DFT results

dried amorphous SiO2, with strained, exposed Si and 1.4 free OH per nm², N atom (bonded to C and N) of intact adsorbed 1,2,4-triazole, coverage 0.69 per nm² by r²SCAN ΔSCF on r²SCAN+rVV10 geometries (remark: not checked against measurements; one small patch, and a learned potential made the glass; the surface is metastable, as it has a lower form; less sure, as electrons probably drifted into a level that the hole pulls down) => core-level N 1s binding-energy shift (relative to N bonded to C and N in gaseous triazole) 1.47 eV, final-state (screening) part of the N 1s shift (relative to N bonded to C and N in gaseous triazole) -0.77 eV
SiH3(NiPr2) on defective single-layer MoS2 (unsupported), with 1 in 16 S sites of the top S layer vacant, non-dissociative adsorption, θ = 0.72 nm⁻² by HSE06-D3//r²SCAN+rVV10 (remark: not checked against measurements) => adsorption energy (negative if bound) -0.79 eV
Si3Ge (space group P-4m2) with 12.5% of the Ge atoms replaced by Al (1.5×10²¹ cm⁻³), long-range-ordered alloy, regularly spaced neutral dopants, constrained to the pristine r2SCAN cell, no SO coupling by HSE06 on r²SCAN geometries (remark: not checked against measurements) => free-hole-to-acceptor ratio p/NA 1, computed intrinsic band gap of the host material 0.905 eV
the gas-phase dissociative ionization e⁻ + SnFCl2 → SnFCl + Cl⁺ + 2 e⁻ by PBE0-D3(BJ)//ωB97X-D3(BJ) (remark: not checked against measurements) => 0 K thermochemical limit for the reaction 14.77 eV